CsLiCdO2 in P-1, (010) surface, 11.2 Å film
functional: SevenNet-l3i5 (machine-learned potential)
specific surface energy: 0.39 J/m^2